- Al₂NP in No. 160, (112̄0)-oriented surface, 3.4-Å-thick slab: PBE VBM depth below vacuum 5.9 eV
- In2Al2PAs3 in R3m: LDA unit cell dimension a 4.084 Å, c-axis lattice parameter 40.00 Å
- rock-salt TaC, (110)-oriented surface, 9.4-Å-thick slab: optB88-vdW density of states within about 0.2 eV of the Fermi energy 0.396 states/eV per atom
- Sr₂TiSnO₆ in No. 87, (100)-oriented surface, 5.7-Å-thick slab: SevenNet-l3i5 (machine-learned potential) surface formation energy 0.8 J m-2
- WSiC2 in P3m1, neutral C-on-Si antisite (site 1 of 2), 32-atom cell, from the pure elements: PBE energy of formation 3.2 eV
- B20 CoGe in No. 198, (001)-oriented surface, 9.3-Å-thick slab: SCAN work function 4.6 eV
- Pt₂SSe₃ in No. 6: rev-vdW-DF2 density of states within about 0.2 eV of the Fermi energy 0.195 states/eV per atom
- Mo₆C₅ in No. 12: PET-OMAD-S (machine-learned potential) isotropic shear modulus μ (Hill approximation) 150.7 GPa, VRH Young's modulus 389.6 GPa, Poisson's ratio (Voigt–Reuss–Hill average) 0.293, v_L (polycrystal) 7.560 km s⁻¹, shear sound speed (polycrystalline) 4.092 km s⁻¹, Debye temperature Θ_D from the average sound velocity 617.7 K
- Ni₂Cu₃ in No. 139: EAM (force field) volume 12 Å³/atom
- Li₂TaSbO₆ in No. 146, neutral missing Li atom (v_Li) (site 1 of 2), 40 atoms/cell: LDA total magnetic moment per cell 0.999 μB, maximum atom-resolved spin moment 0.116 μB
- NbMoS₂Se₂ in No. 187, neutral missing S atom (v_S), 24 atoms/cell: GFN1-xTB (tight binding) (remark: doubtful: it relaxed to a cell whose proportions differ from the given one's by over 8%) density of states within about 0.4 eV of the Fermi energy 0.529 states/eV per atom
- Li₂O in No. 225, (111)-oriented surface, 5.3-Å-thick slab: PBEsol VBM depth below vacuum 4.0 eV